Simulation summary

According to LDA on PBEsol geometries, disorder due to antisite defects in Al3Ti (I4/mmm, No. 139) (D022 structure, Bragg-Williams order parameter 0.89 (1 = perfect order, 0 = random), initialized ferromagnetically) (remark: relaxed without spin) has a mean absolute value of the on-site magnetic moments mi of 0.00 μ_B and a maximum magnitude of the on-site magnetic moment of 0.00 μ_B.

At the r2SCAN on PBEsol geometries level, Co35Ta65 in amorphous form (melt-and-quench model, FM starting guess for the moments) (remark: this functional tends to overestimate metals' moments; a learned potential made the glass) shows an average atomic moment magnitude of 0.12 μ_B and a maximum local moment size of 1.15 μ_B.

At the GGA-PBEsol level, randomly placed Co atoms on Ru sites in Ru (P63/mmc) (12.0 per 100 lattice sites, begun with parallel moments) shows a mean absolute value of the on-site magnetic moments mi of 0.02 μ_B and a maximum magnitude of the on-site magnetic moment of 0.71 μ_B.

According to GGA-PBEsol, random substitution of nickel by vanadium in NiSi (Pnma, No. 62) (defect concentration 24% on the Ni sublattice, 12.0 per 100 sites overall, FM starting configuration) (remark: a cell changed shape, which a film might not allow) has a mean absolute value of the on-site magnetic moments mi of 0.01 μ_B and a maximum magnitude of the on-site magnetic moment of 0.51 μ_B.

At the LDA on PBEsol geometries level, cobalt atoms randomly occupying copper lattice sites in Cu (Fm-3m, No. 225) (concentration of 12.0 per 100 lattice sites, magnetic moments initialized parallel) (remark: from only two cells) shows a mean absolute value of the on-site magnetic moments mi of 0.14 μ_B and a maximum magnitude of the on-site magnetic moment of 1.40 μ_B.

According to LDA on PBEsol geometries, Co65Ta35 in amorphous form (melt-and-quench model, FM starting guess for the moments) (remark: from only two cells; a learned potential made the glass) has an average atomic moment magnitude of 0.02 μ_B and a maximum local moment size of 0.49 μ_B.

At the LDA on PBEsol geometries level, nickel atoms randomly occupying silicon lattice sites in Ni2Si (Pnma, No. 62) (defect concentration 19% on the Si sublattice, 6.2 per 100 sites overall, FM starting configuration) shows a mean absolute value of the on-site magnetic moments mi of 0.00 μ_B and a maximum magnitude of the on-site magnetic moment of 0.00 μ_B.

At the r2SCAN on PBEsol geometries level, randomly placed Si vacancies in TiSi (Pnma) (12.0 per 100 lattice sites, or 24% of the Si sites, begun with parallel moments) (remark: some moments ended antiparallel, which may not be the lowest order; the lattice partly rebuilt itself on relaxing; a cell changed shape, which a film might not allow; not fully relaxed; this functional tends to overestimate metals' moments; relaxed without spin) shows a mean absolute value of the on-site magnetic moments mi of 0.09 μ_B and a maximum magnitude of the on-site magnetic moment of 0.90 μ_B.